Computed values

SevenNet-0 (machine-learned potential) predicts that Mg4MnCd3S4Te4 (Cm) has a bulk modulus B_0 of 43 GPa. r2SCAN gives the (101) surface of Hf4NiSn (P4/mcc) (4.2 Å film) a workfunction of 4.04 eV. r2SCAN predicts that TiMo2Si2C5 (P3m1) has an a-axis length of 3.161 Å and a unit-cell parameter c of 13.72 Å. r2SCAN+D4 predicts that a sheet of CaFAt (P4/nmm) (2 layers) has an energy of cleavage of 0.18 J/m^2. MACE-MPA-0 (machine-learned potential) gives the (110) surface of TiNbVIr (F-43m) (13.1 Å film) a γ_surf of 2.27 J/m^2. MACE-MPA-0 (machine-learned potential) predicts that Fe4As3PSe4 (P1) has an E_form of -0.33 eV per atom. LDA+SOC gives CoMnVS4 (Cm) a magnetic moment per atom of 0.15 μB/atom. r2SCAN predicts that the V_F[0] defect (site 3 of 3) in ScInCrF6 (C2) (27-atom simulation cell, with respect to the elemental phases) has a defect formation energy of 5.78 eV. rVV10+SOC gives GdSI (Pmmn) a magnetic moment per atom of 2.32 μB/atom. WC predicts that the Fe_Pt defect in Pt2NiCu3 (C2/m) (1 in every 12 substituted) (remark: doubtful: it includes the strain energy of another functional's geometry) has an energy of substitution of 0.44 eV. SevenNet-0 (machine-learned potential) gives the Zr_Hf defect (site 2 of 3) in Hf6C5 (R-3m) (1 in every 18 substituted) an energy of substitution of 0.13 eV. optB88-vdW predicts that the Se_Cu[0] defect in CuGePSe (R3m) (calculated in a cell of 28 atoms) has a density of electronic states g(E) within roughly 0.4 eV on either side of the Fermi level of 0.315 states/eV per atom. PBEsol gives the (010) surface plane of HfWTi2O8 (Cmmm) (d_slab = 10.0 Å) a workfunction of 4.23 eV. r2SCAN gives the (110) surface plane of GdPtSi (I4_1md) (d_slab = 7.2 Å) a workfunction of 3.85 eV. SevenNet-0 (machine-learned potential) predicts that Na2TiF6 (P-31m) has a bulk modulus B_0 of 40 GPa. HISS predicts that the (11-20) surface of InGa3BP5 (R3m) (3.8 Å film) has an EA of 3.61 eV. PBEsol predicts that Fr5AuBr4 (Fmmm) (remark: doubtful: it relaxed to a cell whose proportions differ from the given one's by over 8%) has a computed largest gap near E_F of 2.394 eV and a computed electronic gap between occupied and empty levels of 2.394 eV. OFR2 gives CaZn2Al2 (P4/nmm) (remark: doubtful: it includes the strain energy of another functional's geometry) an E_form of -0.29 eV per atom. PBEsol gives the (110) surface plane of Sc4CoNi3 (P4/mmm) (d_slab = 6.6 Å) a workfunction of 3.78 eV. MACE-MPA-0 (machine-learned potential) gives Zr2VC (P6_3/mmc) a volume per atom of 16.9 Å3/atom. r2SCAN predicts that TaWN (P4/nmm) has a bulk modulus B_0 of 338 GPa. r2SCAN predicts that Pt3AgCu8 (C2/m) has an a-axis length of 8.990 Å, a cell length b of 5.378 Å, a unit-cell parameter c of 6.450 Å, a density ρ of 12.81 g/cm³, a mean nearest-neighbour (NN) spacing of 2.575 Å and an angle between the a and c axes of the conventional cell of 92.99 degrees. vdW-DF-C09 gives a neutral Mg vacancy in Mg2Ir2Ga (P4/mbm) (40-atom cell) a density of electronic states g(E) within roughly 0.4 eV on either side of the Fermi level of 0.221 states/eV per atom. r2SCAN predicts that the Li_Mg defect in Mg2Pd8Zn (Cmmm) (1 in every 6 substituted) has an a-axis length of 5.603 Å, a cell length b of 5.608 Å, a unit-cell parameter c of 10.79 Å, an average bond length at the dopant site (12 nearest neighbors) of 2.764 Å and a relative change in volume per atom of -0.687 %. OFR2 gives a neutral Mg-on-Rh antisite (next to 4 In and 4 Mg) in Mg2Rh3In (Cmmm) (54-atom cell) a density of electronic states g(E) within roughly 0.4 eV on either side of the Fermi level of 0.426 states/eV per atom. r2SCAN predicts that ordered LaAl2Sn1.5Si0.5 (Amm2) (remark: doubtful: the cell and its end members may not have kept one structure) has a formation energy referenced to the I4/mmm phases of LaAl2Si2 and LaAl2Sn2 of 9.880 meV per atom. r2SCAN+rVV10 gives Sc2Ni6Si (C2/m) a density of electronic states g(E) within roughly 0.2 eV on either side of the Fermi level of 0.533 states/eV per atom. r2SCAN gives Rh substituting for V in D022 VAl3 (I4/mmm) (1 in 9) an energy of substitution of -0.45 eV. HSE12 predicts that a (10-10) film of Zr2NiZn3 (about 9 Å thick (on the ordered crystal's own axes), with Li for the outermost Zn) has a magnetic moment per atom of 0.42 μB/atom. MACE-MPA-0 (machine-learned potential) gives ordered Mg0.25Zn0.75Pd (P4/mmm) an E_form of -0.61 eV per atom. HISS gives the (110) surface plane of Zr3CAs (Cmcm) (d_slab = 10.0 Å) a computed electronic band gap of 0.00 eV. r2SCAN+D3(BJ)-ATM predicts that SrIrSi (P2_13) has a density of electronic states g(E) within roughly 0.4 eV on either side of the Fermi level of 0.556 states/eV per atom.